rhombohedral Li$_2$IrFeO$_4$ [R$\bar{3}$m, rhombohedral]
functional: MACE-MPA-0 (machine-learned potential)
min. optical phonon freq. at Γ (imag. as negative): -34.19 1/cm

trigonal TiSi$_3$C$_4$ [P3m1, trigonal]
functional: PET-OMat-S (machine-learned potential)
min. optical phonon freq. at Γ (imag. as negative): 115.7 1/cm

GaAlSb2 [P-4m2], -2% biaxial strain in the (001) plane
functional: PET-OMAD-S (machine-learned potential)
min. optical phonon freq. at Γ (imag. as negative): 55.89 1/cm

hexagonal SiGe [P6$_3$mc, hexagonal], ε$_{biax}$ = -3% in the (0001) plane
functional: PET-OMat-S (machine-learned potential)
min. optical phonon freq. at Γ (imag. as negative): 54.04 1/cm